compound, symmetry, functional, remark, energy of mixing from Ba3Hf2O7 and Ba3Zr2O7 in the I4/mmm structure [meV/atom]
Ba6HfZr3O14, Amm2, HSE06, doubtful: it includes the strain energy of another functional's geometry, 0.113